Simulation summary

- LiNCO in No. 160: HSE06@PBE calculated Eg (direct) 6.428 eV
- Ru4AlSi3 in No. 229: DFT-PBEsol density 8.619 g/cm3, mean nearest-neighbor separation 2.527 Å, lattice constant a 5.835 Å, mean bond length at the Al site for 8-fold coordination 2.527 Å, mean bond length at the Si site for 8-fold coordination 2.527 Å
- antifluorite diberyllium carbide, +3% biaxial strain in the (001) plane, other dimensions held: GW (G0W0@PBE) calculated electronic band gap 1.5 eV
- WIr2Cu in No. 123, on the lattice of WIr2Al: DFT-PBEsol ab-plane electron-phonon resistivity at 300 K 12.90 μΩ-cm, ρc (phonon-limited, 300 K) 18.86 μΩ-cm, dimensionless electron–phonon coupling λel-ph 0.597, electron MFP at 300 K 4.790 nm
- Na in P63/mmc: PET-OMAD-S (machine-learned potential) softest optical mode frequency at q = 0 (negative if unstable) 56.67 cm⁻¹
- zinc germanium dinitride (ZnGeN2) in No. 166, +2.4% biaxial strain in the (0001) plane: HSE06@PBE calculated Eg (direct) 1.866 eV [measured: unstrained ZnGeN2 (Pna21): band gap = 3.3 eV (approximate value)]
- zinc blende ZnS in No. 216: DFT (LDA) ν (Hill average) 0.315, longitudinal wave speed cL in a polycrystal 5.602 km s⁻¹, aggregate shear-wave velocity VS 2.912 km s⁻¹, Debye temperature ΘD from the average sound velocity 366.6 K [measured: Poisson's ratio = 0.29 (sphalerite, CVD material), longitudinal speed of sound = 5.31 km/s (sphalerite, mean value for mineral), transverse speed of sound = 2.56 km/s (sphalerite), Debye temperature = 352 K (sphalerite, 77 K)]
- tungsten diarsenide (WAs2) in No. 12, on the lattice of NbAs2: DFT-PBEsol calculated electronic band gap 0.0 eV
- zinc-blende CdS in F-43m, +1% biaxial strain in the (111) plane: Stillinger-Weber (force field) energy difference ΔE with respect to the unstrained lattice 2.111 meV per atom, ⟨σ∥⟩ (tension positive) 1.342 GPa
- B1 strontium monosulfide, +1.2% biaxial strain in the (001) plane: DFT (LDA) directionally averaged hole effective mass (harmonic mean) 0.493 m₀, energy difference ΔE with respect to the unstrained lattice 3.044 meV per atom, ⟨σ∥⟩ (tension positive) 1.677 GPa
- Mg3ZnS4 in P-43m: DFT-PBEsol aggregate shear-wave velocity VS 2.866 km s⁻¹, Debye temperature ΘD from the average sound velocity 344.0 K
- MgZn2SSe2 in No. 119: PET-OMAD-S (machine-learned potential) bulk elastic modulus 60 GPa